DFT results

[HSE06 on r²SCAN geometries] amorphous In-Ga-Zn oxide (In:Ga:Zn = 10:1:1), O atom (bonded to 3 In and 1 Zn at 2.11 to 2.24 Å), defect-free, quenched sample 1 (remark: such values missed their lab check; a learned potential made the glass): oxygen-17 quadrupolar coupling C_Q = 3.77 MHz
[LAK on r²SCAN geometries] amorphous InGaZnO4 with a low mass density of 4.75 g cm⁻³, O atom (bonded to 2 Ga and 1 Zn; 3.78 Å from the defect) at an O vacancy (charge 0; the missing O was bonded to 1 In, 1 Ga and 1 Zn; nearest metals Ga at 1.5 Å, In at 1.9 Å, Zn at 2.2 Å, Ga at 3.3 Å and Ga at 3.4 Å) (remark: such values missed their lab check; a learned potential made the glass): oxygen-17 quadrupolar coupling C_Q = 3.92 MHz
[r2SCAN meta-GGA] amorphous indium gallium zinc oxide with an atomic ratio of In:Ga:Zn = 3:1:2, O atom (bonded to 3 In and 1 Zn at 1.98 to 2.17 Å), defect-free quenched configuration #6 (remark: such values missed their lab check; a learned potential made the glass): oxygen-17 quadrupolar coupling C_Q = 1.05 MHz, EFG asymmetry parameter η = 0.37
[HSE06 on r²SCAN geometries] amorphous indium gallium zinc oxide with an atomic ratio of In:Ga:Zn = 5:1:3, O atom (bonded to 2 In and 2 Zn; 3.17 Å from the defect) at an O vacancy holding two H (charge +2; as one H on metal and a hydroxyl; the missing O was bonded to 3 In and 1 Zn; nearest metals In at 2.1 Å, In at 2.1 Å, In at 2.6 Å, Zn at 2.7 Å and In at 3.6 Å) (remark: such values missed their lab check; a learned potential made the glass; includes a lasting rearrangement of the glass): oxygen-17 quadrupolar coupling C_Q = -2.43 MHz
[r2SCAN meta-GGA] amorphous indium gallium zinc oxide with an atomic ratio of In:Ga:Zn = 2:1:1, O atom (bonded to 4 In at 2.10 to 2.41 Å), defect-free quenched configuration #5 (remark: such values missed their lab check; a learned potential made the glass): oxygen-17 quadrupolar coupling C_Q = 1.78 MHz, EFG asymmetry parameter η = 0.88
[r2SCAN meta-GGA] a-In-Zn-O (cation ratio In:Zn = 1:1), O atom (bonded to 1 In and 2 Zn; to 2 In and 3 Zn without the defect; 1.60 Å from the defect) at interstitial H (charge -1; as a hydroxyl; nearest metals Zn at 2.3 Å, In at 2.5 Å, In at 2.6 Å, In at 2.8 Å and In at 2.8 Å) (remark: such values missed their lab check; a learned potential made the glass; metals trap two of the electrons, and in HSE06 such forms are almost never as stable as charge +1; includes a lasting rearrangement of the glass; the sign means little, as η is near 1): oxygen-17 quadrupolar coupling C_Q = -4.18 MHz, EFG asymmetry parameter η = 0.92
[LAK on r²SCAN geometries] a-In-Ga-O (cation ratio In:Ga = 3:1), O atom (neighbours In at 2.04 Å (which has 5 O), In at 2.11 Å (6 O), In at 2.12 Å (6 O); 2.55 Å from the defect) at an O vacancy holding one H (charge -1; as H on metal; the missing O was bonded to 1 In and 2 Ga; nearest metals Ga at 1.7 Å, Ga at 1.9 Å, In at 2.0 Å, In at 3.2 Å and Ga at 3.2 Å) (remark: such values missed their lab check; a learned potential made the glass; it may ionize in a larger cell; metals trap two of the electrons, and in HSE06 such forms are almost never as stable as charge +1): oxygen-17 quadrupolar coupling C_Q = 2.66 MHz, EFG asymmetry parameter η = 0.45